Calculated properties

We ran r2SCAN+rVV10 on a free-standing (110) film of 6 cation layers cut from tetragonal (P42/nmc) ZrO2 (indexed on a 3.6 × 3.6 × 5.2 Å cell, in-plane lattice relaxed, with areas as cut, bare) (remark: not checked against measurements) and found that its lower principal in-plane strain from the bulk's lattice (positive if tensile) is -2.32 %, its higher principal in-plane strain from the bulk's lattice (positive if tensile) is -0.79 % and its energy gained by relaxing the in-plane lattice is 25.5 meV per cation.

When one extra Co atom in organosilicate glass (SiCOH) with a 1:1 methyl:Si ratio (in charge state +1, mean value across supercells) is calculated with HSE06 on r2SCAN geometries (remark: not checked against measurements; the glass is a bond-switching model; a saddle is unconfirmed), the barrier to diffuse 10 Å from its lowest-energy site is 0.91 eV.

We ran LDA on r2SCAN+rVV10 geometries on a free-standing (10-10) film of 7 cation layers cut from wurtzite (P63mc) GaN (bare) (remark: not checked against measurements) and found that its surface energy per unit area (mean of both faces) is 1.91 J m-2, its E_rel (ref. bulk WZ, P63mc) is 281.5 meV per cation and its absolute electrostatic potential energy difference between the vacuum regions on either side of the slab is 0.00 eV.

When isopropoxodimethylaluminium adsorbed on a full inhibitor layer of aniline (bound by aniline → C6H6N* + ½ H2; 1.9 per nm²) on pristine Ru(0001) (cell footprint 1.57 nm², gas pressure set to 10 Pa) is calculated with transition-state theory on r2SCAN+rVV10 (remark: not checked against measurements; with estimated vibrations), the log10 of the equilibrium site occupancy (fraction of sites) by the intact molecule at 250 °C, neglecting reactions is 0.0.